First-principles data

| crystal | system | method | remark | result |
|---|---|---|---|---|
| w-AlN | Ge$_{Al}$-S$_{N}$ pair, charge -1, spin 1/2, about Cs symmetry, nucleus: Al with 4 N at 1.86 to 1.91 Å, 4.79 Å from the atom with the most spin, mean of 3 alike | HSE06 | the sign means little, as η is near 1 | aluminum-27 nuclear quadrupole coupling eQV_zz/h -2.43 MHz; electric field gradient asymmetry parameter 0.98 |
| α-Al$_{2}$O$_{3}$ | Y$_{Al}$-O$_{i}$ pair, charge -1, spin 1/2, about C1 symmetry, nucleus: Al with 6 O at 1.84 to 2.04 Å, 1.9 Å from the atom with the most spin | PBEsol on HSE06 geometries | this charge is never the stable one | aluminum-27 nuclear quadrupole coupling eQV_zz/h 5.06 MHz; N↑ − N↓ in the atom's Voronoi cell -0.004 electrons |